Simulation summary

With r²SCAN on r²SCAN+rVV10 geometries, we obtain for a surface O atom (bonded to H and Hf, and to Si of the adsorbate; 1.3 Å below the adsorbate-free surface's top heavy atom) beside intact adsorbed SiH2 on amorphous HfO<sub>2</sub> with 6.7 OH groups/nm² (coverage 0.84 per nm²) (remark: one small patch, and a learned potential made the glass; at best metastable, as a reacted form is lower; a bond of the surface opens) an atoms-in-molecules (AIM) charge on O in the ground state of -1.42 e and a net Bader charge of the core-ionized oxygen atom, core-hole charge included of -0.90 e. Calculations on an O atom (in C4H10O2Si; bonded to C and Si; accepting an H bond from O; one of 2 alike) of the adsorbed product of the step O-H* + O-Si(OEt)3* → (O)2Si(OEt)2* + EtOH (earlier: Si(OEt)4 binds at O-H and loses OEt as EtOH) on α-Al<sub>2</sub>O<sub>3</sub> (0001) (hydroxylated, bridging OH: 15.3 nm⁻²) (coverage 0.73 per nm²) with r²SCAN on r²SCAN+rVV10 geometries (remark: the product may have lower forms) yield an atoms-in-molecules (AIM) charge on O in the ground state of -1.39 e, a net Bader charge of the core-ionized oxygen atom, core-hole charge included of -0.79 e, a ΔN<sub>Bader</sub> of the adsorbate (core-hole state minus ground state, overestimates charge transfer) of 0.15 and a spread of the O 1s initial-state shifts across like atoms (highest minus lowest) of 0.05 eV. With r²SCAN on r²SCAN+rVV10 geometries, we obtain for a surface O atom (bonded to H and 2 La, and to Al of the adsorbate; donating an H bond to O; 0.2 Å above the adsorbate-free surface's top heavy atom) beside the adsorbed product of the step O-H* + AlMe2Cl → O-AlMeCl* + CH4 on hydroxylated hexagonal La2O3(0001), with 10.0 OH per nm² (coverage 0.83 per nm²) (remark: one of several forms of this termination; the surface is metastable, as it has a lower form; the product may have lower forms) an atoms-in-molecules (AIM) charge on O in the ground state of -1.49 e. With DFT (r2SCAN), we obtain for Hf incorporated on the In sublattice adjacent to Al incorporated on the In sublattice in bixbyite indium sesquioxide [Ia-3] (charge +1, on the In site with 6 O at 2.18 Å and the In site with 6 O at 2.13 to 2.23 Å, atom: O with 1 Al at 2.05 Å, 1 Hf at 2.07 Å and 2 In at 2.30 to 2.32 Å, 2.0 Å from the defect) a QTAIM atomic charge of O in the ground state of -1.40 e and a change in O Bader charge relative to the perfect crystal of -0.11 e. With r²SCAN on r²SCAN+rVV10 geometries, we obtain for a surface O atom (bonded to Si, and to In of the adsorbate; level with the adsorbate-free surface's top heavy atom) beside the adsorbed product of the step O-H* + InMe3 → O-InMe2* + CH4 on OH/H-terminated Si<sub>0.5</sub>Ge<sub>0.5</sub>(100) (OH on Si and H on Ge of each dimer, alternating sides along the row) (coverage 0.82 per nm²) (remark: one random arrangement of the alloy; the product may have lower forms) an atoms-in-molecules (AIM) charge on O in the ground state of -1.49 e and a net Bader charge of the core-ionized oxygen atom, core-hole charge included of -0.89 e. With r²SCAN on r²SCAN+rVV10 geometries, we obtain for a surface O atom (bonded to Si, and to V of the adsorbate; 0.3 Å below the adsorbate-free surface's top heavy atom) beside the adsorbed product of the step O-V(NMe2)3* + H2O → O-V(NMe2)2(OH)* + HNMe2 (earlier: V(NMe2)4 binds at O-H and loses NMe2 as HNMe2) on α-cristobalite SiO<sub>2</sub>(101) with 4.9 Q³ silanols/nm² (coverage 0.61 per nm²) (remark: the product may have lower forms) an atoms-in-molecules (AIM) charge on O in the ground state of -1.42 e and a net Bader charge of the core-ionized oxygen atom, core-hole charge included of -0.83 e. With DFT (r2SCAN), we obtain for an O self-interstitial adjacent to In incorporated on the Ga sublattice in monoclinic gallia (charge -2, on the O site with 3 Ga at 1.84 to 1.94 Å and the Ga site with 6 O at 1.94 to 2.07 Å) a net Bader charge of one oxygen atom located 3.7 Å from the centre of the defect of -1.29 e. Calculations on interstitial H adjacent to a Zr-site vacancy in zircon-type ZrSiO<sub>4</sub> (charge -1, atom: O with 1 H at 0.98 Å, 1 Si at 1.64 Å and 1 Zr at 2.31 Å, 1.0 Å from the defect) with DFT (r2SCAN) yield a QTAIM atomic charge of O in the ground state of -1.50 e and a change in O Bader charge relative to the perfect crystal of -0.02 e. Calculations on an O atom (bonded to C, and to Zn of the surface; O-C 1.30 Å, O-surface Zn 2.07 Å) of intact adsorbed Mo(CO)6 on hydroxylated wurtzite ZnO(0001) (5.6 bridging OH/nm²) (coverage 0.92 per nm²) with r²SCAN on r²SCAN+rVV10 geometries (remark: the slab has an unscreened polarization field; a bond of the surface opens) yield an atoms-in-molecules (AIM) charge on O in the ground state of -1.29 e, a net Bader charge of the core-ionized oxygen atom, core-hole charge included of -0.79 e and a ΔN<sub>Bader</sub> of the adsorbate (core-hole state minus ground state, overestimates charge transfer) of 0.28. With r²SCAN on r²SCAN+rVV10 geometries, we obtain for a surface O atom (bonded to Ti, and to Ti of the adsorbate; accepting an H bond from O; 0.1 Å above the adsorbate-free surface's top heavy atom) beside the adsorbed product of the step O-H* + Ti(NEt2)4 → O-Ti(NEt2)3* + HNEt2 on hydroxylated anatase TiO2(001), with 4.7 terminal OH per nm² (coverage 0.78 per nm²) (remark: the real surface's full reconstruction is left out; the product may have lower forms) an atoms-in-molecules (AIM) charge on O in the ground state of -1.17 e and a net Bader charge of the core-ionized oxygen atom, core-hole charge included of -0.74 e. With r²SCAN on r²SCAN+rVV10 geometries, we obtain for an O atom (in C11H10Co2O5; bonded to C, and to Co of the surface; one of 3 alike) of the adsorbed product of the step CCTBA → CO* + C11H10Co2O5* (CCTBA dissociates at its Co-C bond) on bare Co(0001) (coverage 1.19 per nm²) (remark: the product may have lower forms) an atoms-in-molecules (AIM) charge on O in the ground state of -1.14 e, a net Bader charge of the core-ionized oxygen atom, core-hole charge included of -0.76 e, a ΔN<sub>Bader</sub> of the adsorbate (core-hole state minus ground state, overestimates charge transfer) of 0.91 and a spread of the O 1s initial-state shifts across like atoms (highest minus lowest) of 0.06 eV. With r²SCAN on r²SCAN+rVV10 geometries, we obtain for a surface O atom (bonded to 2 Zr, and to Al of the adsorbate; 0.1 Å below the adsorbate-free surface's top heavy atom) beside the adsorbed product of the step O-H* + AlEt3 → O-AlEt2* + C2H6 on OH-terminated m-ZrO<sub>2</sub>(001) (7.5 bridging OH nm⁻²) (coverage 0.93 per nm²) (remark: the product may have lower forms) an atoms-in-molecules (AIM) charge on O in the ground state of -1.43 e and a net Bader charge of the core-ionized oxygen atom, core-hole charge included of -0.86 e. With DFT (r2SCAN), we obtain for an added O atom (bonded to 3 Ti at 2.20 to 2.27 Å and 2 Zr at 2.23 to 2.34 Å; 1.4 Å outside the electrode's outer plane that the polarization points towards) at interstitial O (1.4 Å outside the electrode's outer plane that the polarization points towards) in a stack of orthorhombic Hf<sub>0.5</sub>Zr<sub>0.5</sub>O<sub>2</sub> thin film between (111)-oriented TiN electrodes (remark: one small model of the interface; the stack's own moments are left out) an oxygen net charge from Bader partitioning of the ground-state density of -1.45 e. Calculations on Al on Hf's site next to Y on Zr's site in HfZrO4 [Pc] (polar orthorhombic phase, Hf and Zr in alternate (001) planes, charge -2) with DFT (r2SCAN) yield a mean net Bader charge of 2 oxygen atoms located 3.1 Å from the center of the defect (algebraically lower of 2 site types there) of -1.35 e, a Bader charge of one O atom 3.1 Å from the defect center (higher value of the 2 types at that distance) of -1.28 e, a net Bader charge of one oxygen atom located 3.4 Å from the centre of the defect of -1.42 e, a net Bader charge of one zirconium atom located 3.5 Å from the centre of the defect of 2.65 e, a net Bader charge of one oxygen atom located 3.8 Å from the centre of the defect of -1.38 e and a net Bader charge of one oxygen atom located 3.9 Å from the centre of the defect of -1.34 e. With DFT (r2SCAN), we obtain for an extra O atom in amorphous W64B20N16 (in one cell, at the highest saddle of the easiest endless path, with nearby atoms W 1.97, W 2.02, W 2.05, W 2.36 Å away) (remark: a learned potential made the glass) a partial charge on oxygen from Bader analysis of -1.23 e, a partial atomic volume Ω_O (rough estimate) of 15.4 Å3 and a maximum host-atom displacement (B atom) of 0.72 Å. With r²SCAN on r²SCAN+rVV10 geometries, we obtain for a surface O atom (bonded to 5 Mg, and to Ga of the adsorbate; 0.2 Å above the adsorbate-free surface's top heavy atom) beside intact adsorbed GaEt3 on MgO(100) (clean surface) (coverage 0.71 per nm²) an atoms-in-molecules (AIM) charge on O in the ground state of -1.60 e and a net Bader charge of the core-ionized oxygen atom, core-hole charge included of -0.94 e. Calculations on an O atom (bonded to Ru, and to Al of the surface; one of 3 alike) of intact adsorbed RuO4 on clean Al(111) (coverage 0.91 per nm²) with r²SCAN on r²SCAN+rVV10 geometries (remark: at best metastable, as a reacted form is lower) yield an atoms-in-molecules (AIM) charge on O in the ground state of -1.20 e, a net Bader charge of the core-ionized oxygen atom, core-hole charge included of -0.80 e, a ΔN<sub>Bader</sub> of the adsorbate (core-hole state minus ground state, overestimates charge transfer) of 0.72 and a spread of the O 1s initial-state shifts across like atoms (highest minus lowest) of 0.12 eV. Calculations on a Cu-site vacancy adjacent to Cl incorporated on the O sublattice in cuprite dicopper oxide (charge 0, atom: O with 3 Cu at 1.81 Å, 1.7 Å from the defect) with DFT (r2SCAN) yield a QTAIM atomic charge of O in the ground state of -1.05 e and a change in O Bader charge relative to the perfect crystal of 0.05 e.